Computed values

We ran r2SCAN on Ba3HfSn2S9 in Cmmm and found that its density is 4.886 g/cm³, its mean distance to the nearest neighbour is 2.689 Å, its lattice constant a is 7.089 Å, its lattice constant b is 21.36 Å, its lattice constant c is 5.013 Å and its mean distance from the Ba site to its first shell of neighbours is 3.508 Å. When In5GaN6 in Pmm2, #25 is calculated with PBE, the density is 6.582 g/cm³, the mean distance to the nearest neighbour is 2.112 Å, the lattice constant a is 3.503 Å, the lattice constant b is 10.56 Å, the lattice constant c is 4.964 Å and the mean distance from the Ga site to its 4 nearest neighbours is 2.017 Å. We ran PBEsol on AlN in Pa-3 and found that its density is 3.400 g/cm³, its mean distance to the nearest neighbour is 1.832 Å, its lattice constant a is 5.430 Å and its mean distance from the N site to its 4 nearest neighbours is 1.933 Å. As measured, AlN (2H, P63mc) has a density of 3.26 g/cm³. When GePbC in P3m1, #156 is calculated with PBEsol, the density is 8.323 g/cm³, the mean distance to the nearest neighbour is 2.168 Å, the lattice constant a is 3.405 Å, the lattice constant c is 11.59 Å and the mean distance from the Pb site to its 4 nearest neighbours is 2.761 Å. When ZnHg3Te4 in Cm, #8 is calculated with PBEsol, the density is 7.416 g/cm³, the mean distance to the nearest neighbour is 2.732 Å, the lattice constant a is 16.80 Å, the lattice constant b is 4.521 Å, the lattice constant c is 7.834 Å and the β of the conventional cell is 117.6 °. When Ta in Im-3m is calculated with PBEsol, the density is 17.00 g/cm³, the mean distance to the nearest neighbour is 2.843 Å, the lattice constant a is 3.282 Å and the mean distance from the Ta site to its 8 nearest neighbours is 2.843 Å. In the lab, it shows a density of 16.6 g/cm³ (bulk) and a = 3.3 Å (bcc, bulk). We ran PBE on spinel TiS2 ((001) plane strained biaxially by +2.25%) and found that its density is 3.071 g/cm³, its mean distance to the nearest neighbour is 2.424 Å, its shortest distance from Ti to its first shell of neighbours is 2.424 Å, its longest distance from Ti to its first shell of neighbours is 2.450 Å and its strain normal to the (001) plane is -2.032 %. Experimentally, unstrained TiS2 (P-3m1) has a density of 3.28 g/cm³. When Sn2ScTaO6 in P4/mmm is calculated with PBE, the density is 6.850 g/cm³, the mean distance to the nearest neighbour is 2.149 Å, the lattice constant a is 4.062 Å, the lattice constant c is 8.217 Å and the mean distance from the Sc site to its 6 nearest neighbours is 2.063 Å.